Calculated properties

According to EAM (force field), CoFe [C2/m] (+1.5% uniaxial strain along [010]) has a strain energy E_s of 1.360 meV per atom and a uniaxial stress σ (positive in tension) of 2.640 GPa. According to GGA-PBEsol, ZnPbAl [P4mm] (remark: without LO-TO splitting) has a highest optical phonon frequency at Γ of 222 cm-1. At the GGA-PBE level, a sheet of GeBiSbTe4 (+0.5% biaxial strain in its plane) shows a mean NN distance of 3.015 Å, a vertical distance between the top and bottom atoms of 11.20 Å, a shortest Sb–neighbor distance in the first coordination shell of 3.031 Å and a maximum first-shell bond length around antimony of 3.200 Å. At the LAK level, Hf2SiGeO8 [Imm2] shows a ΔH_f of -3.02 eV per atom. According to MACE-MPA-0 (machine-learned potential), Ge1 Si3 [C2/m] (P = 2 GPa) has a mean atomic volume of 20.6 Å3/atom. At the TPSS level, Mg₄HfN₄ (magnesium hafnium nitride) [P4̄3m] shows an electron effective mass m* of 0.33 m_0. At the GGA-PBEsol level, Li₂MgGa intermetallic [P6₃/mmc] (remark: without LO-TO splitting) shows a highest optical phonon frequency at Γ of 386 cm-1. According to GGA-PBEsol, Ge2 Pb1 Si1 [P3m1] (+2% (0001) biaxial strain) has a N(E) within ~0.2 eV of E_F of 0.198 states/eV per atom and a mean in-plane normal stress in the tension-positive convention of 2.161 GPa. According to TASK, S1 Se7 Sn8 [Cm] (cell parameters taken from Ge₈SSe₇) has a calculated energy band gap of 0.22 eV. At the r²SCAN level, CuCrSe₂ (copper chromium selenide) [R3̄m] shows a magnetic moment of 0.75 μB/atom. At the GGA-PBEsol level, Ge4 Si1 Sn3 [P3m1] shows a lattice parameter a of 4.215 Å, a lattice parameter c of 13.86 Å, a calculated density of 5.252 g/cc and a mean NN distance of 2.531 Å. At the GGA-PBEsol level, a two-dimensional structure of InS (indium sulfide) shows a VBM depth below vacuum of 6.41 eV.